Q: What does r²SCAN give for tetragonal KCd4As3 in P4/mmm, no. 123?
A: The heat of formation is -0.3 eV atom⁻¹.

Task: estimate the HSE result for cubic Li3Bi in Fm-3m.
Answer: heat of formation -0.6 eV atom⁻¹
Measurements on it find a formation enthalpy of -230 kJ/mol, or -0.596 eV/atom.

Q: What does r²SCAN give for CsIn3GaAs2 in Imm2?
A: The heat of formation is -0.3 eV atom⁻¹.

Task: estimate the r2SCAN+rVV10 result for monoclinic CdSb7As in Cm, no. 8 (no spin).
Answer: heat of formation 0.0 eV atom⁻¹

Task: estimate the r2SCAN+rVV10 result for tetragonal YHCl in P4/nmm, no. 129.
Answer: heat of formation -1.5 eV atom⁻¹

Task: estimate the r²SCAN result for K5BiWO4 in R-3m.
Answer: heat of formation -1.7 eV atom⁻¹

Task: estimate the r2SCAN+rVV10 result for tetragonal Pb(BF4)2 in P-4, no. 81.
Answer: heat of formation -3.0 eV atom⁻¹

Q: What does r²SCAN give for K3Cu2S3 in P-62m?
A: The heat of formation is -0.9 eV atom⁻¹.

Q: What does r²SCAN give for hexagonal CaLaO(BO3) in P-6m2, no. 187?
A: The heat of formation is -3.1 eV atom⁻¹.

Task: estimate the r²SCAN result for rhombohedral K2Mg(CO3)2 in R-3m, no. 166.
Answer: heat of formation -2.1 eV atom⁻¹

Task: estimate the r²SCAN result for tetragonal LaSnH in P4/nmm, no. 129.
Answer: heat of formation -0.5 eV atom⁻¹

Q: What does r2SCAN+rVV10 give for hexagonal K2TiH6 in P-62m, no. 189?
A: The heat of formation is -0.3 eV atom⁻¹.

Q: What does r2SCAN+D4 give for monoclinic PtHfSe2S2 in P2/m, no. 10?
A: The heat of formation is -1.0 eV atom⁻¹.

Task: estimate the HSE result for orthorhombic MgGeN2 in Pmc21, no. 26.
Answer: heat of formation -0.6 eV atom⁻¹

Q: What does r2SCAN+rVV10 give for cubic ordered PbTe0.75Se0.25 in Pm-3m, no. 221?
A: The heat of formation is -0.5 eV atom⁻¹.

Q: What does optB86b-vdW give for tetragonal Sb2OS2 in P4/nmm, no. 129?
A: The heat of formation is -0.6 eV atom⁻¹.

Task: estimate the optB86b-vdW result for trigonal BeHCO in P3m1, no. 156.
Answer: heat of formation -1.1 eV atom⁻¹

Task: estimate the r²SCAN result for ZrTiCH in P3m1.
Answer: heat of formation -0.8 eV atom⁻¹

Q: What does r²SCAN give for trigonal K3AlSb2O6 in P-3m1, no. 164?
A: The heat of formation is -1.9 eV atom⁻¹.

Q: What does GGA-PBEsol give for tetragonal Zr2Ni2In in P4/mbm, no. 127?
A: The heat of formation is -0.6 eV atom⁻¹.

Q: What does r²SCAN give for Ba3Zr2O7 in I4/mmm?
A: The heat of formation is -3.5 eV atom⁻¹.

Task: estimate the r²SCAN result for rhombohedral LaWN3 in R3m, no. 160.
Answer: heat of formation -1.2 eV atom⁻¹

Q: What does r²SCAN give for tetragonal K2PdH5 in I4/mmm, no. 139?
A: The heat of formation is -0.3 eV atom⁻¹.

Q: What does r2SCAN+D4 give for LaLuO2I2 in P4mm?
A: The heat of formation is -3.0 eV atom⁻¹.

Q: What does r2SCAN+rVV10 give for hexagonal Cs2SnGe3O9 in P63/m, no. 176?
A: The heat of formation is -2.0 eV atom⁻¹.

Q: What does r²SCAN give for orthorhombic Zr2SnB2 in Cmmm, no. 65?
A: The heat of formation is -0.7 eV atom⁻¹.

Task: estimate the r²SCAN result for tetragonal SrRuPdAs2 in I-4m2, no. 119.
Answer: heat of formation -0.7 eV atom⁻¹

Q: What does r²SCAN give for trigonal KTiO(BO3) in P3c1, no. 158?
A: The heat of formation is -2.8 eV atom⁻¹.

Q: What does r²SCAN give for HoTa4C5 in I4/m?
A: The heat of formation is -0.6 eV atom⁻¹.

Q: What does r2SCAN+rVV10 give for rhombohedral Y2P in R-3m, no. 166?
A: The heat of formation is -1.2 eV atom⁻¹.

Task: estimate the r²SCAN result for hexagonal Ba5Zn2Ga3Pb in P-6m2, no. 187.
Answer: heat of formation -0.5 eV atom⁻¹

Task: estimate the r2SCAN+rVV10 result for trigonal GeSb in P-3m1, no. 164.
Answer: heat of formation 0.2 eV atom⁻¹